Calculated properties

Crystal, Space group, Case, Theory, "Nanoparticle formation energy ΔEf at a size of 5 nm, using slab models relaxed only with a machine-learned interatomic potential [eV/atom]"
monoclinic Nb2O8ZnZr, "P2/c, No. 13", -, "r²SCAN, with faces that a learned potential relaxed and DFT didn't", -2.814
hexagonal GaHfNi, "P-62m, No. 189", -, "r²SCAN, with faces that a learned potential relaxed and DFT didn't", -0.407
AuSn2, Pbca, -, "r²SCAN+rVV10, with faces that a learned potential relaxed and DFT didn't", 0.063
tetragonal Ca3Ga2O12Sn3, "I41/acd, No. 142", -, "r²SCAN, with faces that a learned potential relaxed and DFT didn't", -2.233
crednerite CuMnO2, -, -, "r²SCAN+U+rVV10, with faces that a learned potential relaxed and DFT didn't", -1.415
monoclinic La5Mo2O12, "C2/m, No. 12", -, "r²SCAN, with faces that a learned potential relaxed and DFT didn't", -3.127
orthorhombic C4N4PtRb2, "Imma, No. 74", -, "r²SCAN+rVV10, with faces that a learned potential relaxed and DFT didn't", -0.224
monoclinic KNaO7P2Zn, "P21/c, No. 14", -, "r²SCAN, with faces that a learned potential relaxed and DFT didn't", -2.292
monoclinic Cu14Se10Tl5, "C2/m, No. 12", -, "r²SCAN+rVV10, with faces that a learned potential relaxed and DFT didn't", -0.177
orthorhombic Si11Y8, "Imm2, No. 44", -, "r²SCAN, with faces that a learned potential relaxed and DFT didn't", -0.567
tetragonal HfNbO4, "I41md, No. 109", -, "r²SCAN, with faces that a learned potential relaxed and DFT didn't", -3.075
Hf3CuGa3, C2/m, -, "r²SCAN+rVV10, with faces that a learned potential relaxed and DFT didn't", -0.264
orthorhombic BiInO4, "Cmmm, No. 65", -, "r²SCAN, with faces that a learned potential relaxed and DFT didn't", -1.174
cubic BeTe4Zn3, "P-43m, No. 215", face: (1 1 1), "r²SCAN+rVV10, with faces that a learned potential relaxed and DFT didn't", -0.402
Ga2HfO5, Cmcm, -, "r²SCAN, with faces that a learned potential relaxed and DFT didn't", -2.517
ZrMoP, P-62m, -, "r²SCAN, with faces that a learned potential relaxed and DFT didn't", -0.741
rhombohedral SbTe2Tl, "R-3m, No. 166", face: (0 0 1), "r²SCAN+rVV10, with faces that a learned potential relaxed and DFT didn't", -0.150
trirutile Cr2O6W, -, face: (0 0 1), "r²SCAN, with faces that a learned potential relaxed and DFT didn't", -2.259
MnCuGa, Imma, -, "r²SCAN, with faces that a learned potential relaxed and DFT didn't", -0.007
monoclinic Ca2Ni3O8, "C2/m, No. 12", face: (1 0 0), "r²SCAN+U, with faces that a learned potential relaxed and DFT didn't", -1.476
α-O4Sr2V, -, -, "r²SCAN, with faces that a learned potential relaxed and DFT didn't", -2.929
CaBiO2Cl, P21/m, -, "r²SCAN, with faces that a learned potential relaxed and DFT didn't", -2.143
monoclinic BaInNdO4, "P21/c, No. 14", -, "r²SCAN, with faces that a learned potential relaxed and DFT didn't", -2.650
tetragonal Cu2HgSnTe4, "I-42m, No. 121", face: (0 0 1), "r²SCAN+rVV10, with faces that a learned potential relaxed and DFT didn't", -0.056